{"compound": "Hf3FeGa3Ge2 (hafnium iron gallium germanide)", "space_group": "P-62m", "method": "r²SCAN", "Ga 4p PDOS per atom integrated over occupied states": 2.3, "band center ε_4p − EF of occupied Ga states [eV]": -4.48, "Ge 4s PDOS per atom integrated over occupied states": 1.2, "band center ε_4s − EF of occupied Ge states [eV]": -9.96, "Ge 4p PDOS per atom integrated over occupied states": 3.0, "band center ε_4p − EF of occupied Ge states [eV]": -4.15}
{"compound": "WRuPd intermetallic", "space_group": "Cmcm", "method": "r²SCAN", "R at λ = 450 nm [%]": 59, "R at λ = 550 nm [%]": 61, "R at λ = 633 nm [%]": 62, "R at λ = 650 nm [%]": 62}